First-principles data

Within r2SCANh, KRhS2 (space group R-3m) is found to have a calculated minimum direct band gap of 2.22 eV, a mass density of 4.32 g/cm3 and an E_compound − E_competing phases of -79 meV atom⁻¹.
Tl2Cd2Te3 (space group Cmc21) was studied in r2SCAN, where its calculated band-gap energy equals 0.70 eV.
OsN2Br2 (space group Fmm2) was studied in rev-vdW-DF2, where its magnetic moment per atom equals 0.00 Bohr magnetons per atom.
Within r2SCAN+U, FeTi2O6 (space group Fddd) is found to have an atomic volume of 11.3 Å^3/atom.
orthorhombic lutetium chromite was studied in r2SCAN, where its weak magnetic polarization (μ0M) equals 18.5 mT.
Ca3VN3 (space group Cmcm) was studied in r2SCAN, where its shear elastic modulus equals 55 GPa and its E equals 138 GPa.
MnIr3C (space group R3m) was studied in PBE, where its ΔE_f equals 0.25 eV atom⁻¹.
Within r2SCAN, Zr2Zn (space group I4/mmm) is found to have a magnetic moment per atom of 0.00 Bohr magnetons per atom.
Within r2SCAN, Tl2CuO4 (space group Cmce) is found to have an atomic volume of 12.7 Å^3/atom.
Ti3NiB2 (space group Amm2) was studied in r2SCAN, where its atomic volume equals 11.5 Å^3/atom.
Within r2SCAN+rVV10, BaSiO3 (space group Pnma) is found to have a bulk modulus of 59 GPa.
SrRuP (space group P4/nmm) (no spin) was studied in r2SCAN, where its atomic volume equals 24.4 Å^3/atom.
defect chalcopyrite cadmium aluminum sulfide (space group I-4) was studied in HISS, where its band gap calculated with HISS equals 4.59 eV and its calculated E_g^dir − E_g (HISS) equals 0.05 eV. Measurements on it find a band gap of 4.2 eV (tetragonal, approximate).
MgIrO3 (space group P-1) was studied in r2SCAN+rVV10, where its magnetic moment per atom equals 0.00 Bohr magnetons per atom.
Ti3Nb3Sb2 (space group R32) was studied in PBE, where its atomic volume equals 18.1 Å^3/atom.
Na2HgPb (space group Cmcm) was studied in r2SCAN, where its atomic volume equals 28.8 Å^3/atom.
Within r2SCAN+rVV10, Gd2Ta2C3 (space group R-3m) is found to have a maximum magnetic moment on an individual atom of 7.01 Bohr magnetons, a magnetisation μ_0M of 0.00 T, a magnitude of the spin polarization at the Fermi level of 0.0 % and an E(lowest non-FM order) − E(FM) of -39 meV per magnetic atom.
Within HSE06, anhydrous lithium hydroxide (LiOH) (space group P4mm) is found to have a calculated minimum direct band gap of 5.65 eV.
HfOCl2 (space group P21/m) was studied in r2SCAN+rVV10, where its ΔE_f equals -2.71 eV atom⁻¹.
Within r2SCAN+rVV10, K2Ti2O3S2 (space group C2/m) is found to have an atomic volume of 18.9 Å^3/atom.
Within r2SCAN, Li3Ge2Si4N9 (space group P1) is found to have a bulk modulus of 157 GPa.
PICl6 (space group P-421m) was studied in r2SCAN+D4, where its magnetic moment per atom equals 0.00 Bohr magnetons per atom.
Within r2SCAN, SrAlBO4 (space group I-4) is found to have a ΔE_f of -2.98 eV atom⁻¹.
Within PBE, GdPdZn (space group P-62m) is found to have a bulk modulus of 83 GPa.
Within r2SCAN+D4, Si(CN)F3 (space group R3m) is found to have a mass density of 2.12 g/cm3 and an E_compound − E_competing phases of 274 meV atom⁻¹.
Within r2SCAN+U, MnTi5Sb2O16 (space group Pmmm) is found to have a ΔE_f of -2.71 eV atom⁻¹.
CdAl2GeN4 (space group Pc) was studied in r2SCAN, where its mass density equals 5.24 g/cm3, its E_compound − E_competing phases equals 39 meV atom⁻¹ and its cohesive energy of the solid equals 4.74 eV atom⁻¹.
YIn3Cl6 (space group P21/c) was studied in r2SCAN+rVV10, where its atomic volume equals 29.8 Å^3/atom.
MgV3O6 (space group P21) was studied in r2SCAN+D3, where its maximum magnetic moment on an individual atom equals 1.33 Bohr magnetons, its magnetisation μ_0M equals 0.60 T, its magnitude of the spin polarization at the Fermi level equals 100 % and its E(lowest non-FM order) − E(FM) equals 11 meV per magnetic atom.
Cs3AuBr2 (space group Immm) was studied in r2SCAN+rVV10, where its atomic volume equals 46.6 Å^3/atom.
Within r2SCAN+rVV10, Ag3BiS2Cl2 (space group R-3m) is found to have a ΔE_f of -0.51 eV atom⁻¹.
Li3NbS4 (space group P-43m) was studied in r2SCAN, where its ΔE_f equals -1.30 eV atom⁻¹.